Simulation summary

Within r2SCAN meta-GGA, Al1 Cu2 In1 Se4 (I-42m, tetragonal) is found to have a one-dimensional rms displacement of Cu atoms at 0 K of 0.055 Å, a one-dimensional rms displacement of In atoms at 0 K of 0.042 Å, a one-dimensional rms displacement of Al atoms at 0 K of 0.052 Å and a one-dimensional rms displacement of Se atoms at 0 K of 0.043 Å.
Within r²SCAN+rVV10, LaRhTe (F-43m) is found to have a one-dimensional rms displacement of La atoms at 0 K of 0.034 Å, a one-dimensional rms displacement of Rh atoms at 0 K of 0.048 Å and a one-dimensional rms displacement of Te atoms at 0 K of 0.036 Å.
Within r2SCAN meta-GGA, Al1 Fe1 Ir1 Zr1 (F-43m, cubic) is found to have a one-dimensional rms displacement of Zr atoms at 0 K of 0.031 Å, a one-dimensional rms displacement of Fe atoms at 0 K of 0.039 Å, a one-dimensional rms displacement of Ir atoms at 0 K of 0.027 Å and a one-dimensional rms displacement of Al atoms at 0 K of 0.047 Å.
BaIn2Te2S2 (Cccm) was studied in r²SCAN+rVV10, where its one-dimensional rms displacement of Ba atoms at 0 K equals 0.045 Å, its one-dimensional rms displacement of In atoms at 0 K equals 0.044 Å, its one-dimensional rms displacement of Te atoms at 0 K equals 0.043 Å and its one-dimensional rms displacement of S atoms at 0 K equals 0.058 Å.
K2 Mn1 Se2 (Ibam, orthorhombic) was studied in r²SCAN+rVV10, where its one-dimensional rms displacement of K atoms at 0 K equals 0.066 Å, its one-dimensional rms displacement of Mn atoms at 0 K equals 0.050 Å and its one-dimensional rms displacement of Se atoms at 0 K equals 0.050 Å.
Within r²SCAN+U, Al1 Mn1 O5 P1 (P21/c, monoclinic) is found to have a one-dimensional rms displacement of Mn atoms at 0 K of 0.045 Å, a one-dimensional rms displacement of Al atoms at 0 K of 0.044 Å, a one-dimensional rms displacement of P atoms at 0 K of 0.041 Å and a one-dimensional rms displacement of O atoms at 0 K of 0.059 Å.
LaIr2 (Fd-3m) was studied in r2SCAN meta-GGA, where its one-dimensional rms displacement of La atoms at 0 K equals 0.036 Å and its one-dimensional rms displacement of Ir atoms at 0 K equals 0.031 Å.
α-tungsten monoboride was studied in r2SCAN meta-GGA, where its one-dimensional rms displacement of W atoms at 0 K equals 0.025 Å and its one-dimensional rms displacement of B atoms at 0 K equals 0.053 Å.
Ag2 Mn1 S6 Sb2 (C2/m, monoclinic) was studied in r2SCAN meta-GGA, where its one-dimensional rms displacement of Ag atoms at 0 K equals 0.048 Å, its one-dimensional rms displacement of Mn atoms at 0 K equals 0.052 Å, its one-dimensional rms displacement of Sb atoms at 0 K equals 0.039 Å and its one-dimensional rms displacement of S atoms at 0 K equals 0.058 Å.
Within r2SCAN meta-GGA, YSc(BO3)2 (R-3) is found to have a one-dimensional rms displacement of Y atoms at 0 K of 0.038 Å, a one-dimensional rms displacement of Sc atoms at 0 K of 0.041 Å, a one-dimensional rms displacement of B atoms at 0 K of 0.052 Å and a one-dimensional rms displacement of O atoms at 0 K of 0.057 Å.
Within r²SCAN+U, O5 P1 Sn1 V1 (P-1, triclinic) is found to have a one-dimensional rms displacement of Sn atoms at 0 K of 0.041 Å, a one-dimensional rms displacement of V atoms at 0 K of 0.038 Å, a one-dimensional rms displacement of P atoms at 0 K of 0.039 Å and a one-dimensional rms displacement of O atoms at 0 K of 0.058 Å.
LiBaBi (P63/mmc) was studied in r²SCAN+rVV10, where its one-dimensional rms displacement of Li atoms at 0 K equals 0.099 Å, its one-dimensional rms displacement of Ba atoms at 0 K equals 0.043 Å and its one-dimensional rms displacement of Bi atoms at 0 K equals 0.038 Å.